DFT results

Task: estimate the r²SCAN result for substitutional Cd on the Zn site (Cd$_\text{Zn}$) in ZnTe (space group No. 216) (zero net charge) (remark: a lower structure may have been missed; this charge state may not be the stable one).
Answer: distance between Cd and its 4 nearest Te neighbours 2.80 angstrom and Cd–Te stretching force constant for the 4 nearest Te neighbors 4.0 eV/Å²

Task: estimate the GGA-PBEsol result for zincblende CdTe.
Answer: distance between Cd and its 4 nearest Te neighbours 2.81 angstrom and Cd–Te stretching force constant for the 4 nearest Te neighbors 3.4 eV/Å²